{"compound": "CdNi3O4", "space_group": "Pm-3m", "method": "PBEsol", "formation energy from the elements [eV per atom]": -0.5}
{"compound": "Ti5Nb", "space_group": "Pmmm", "system": "(010) biaxial strain, ε = -1.2%", "method": "optB88-vdW", "density of states within about 0.2 eV of the Fermi energy [states/eV per atom]": 1.700, "strain energy per atom [meV per atom]": 0.000, "mean biaxial stress (tension positive) [GPa]": -0.471}
{"compound": "WRu3N4", "space_group": "P-3m1", "method": "PBEsol", "density of states within about 0.2 eV of the Fermi energy [states/eV per atom]": 0.982}
{"compound": "MoTa2VO8", "space_group": "Cm", "system": "(001) biaxial strain, ε = -0.5%", "method": "HSEsol", "maximum local spin moment [μ_B]": 1.693}